| Compound | Space group | Method | Density of states within about 0.2 eV of the Fermi level [states/eV per atom] |
|---|---|---|---|
| Cu2PtNiAl4 | P4/mmm | DFT (PBEsol) | 0.230 |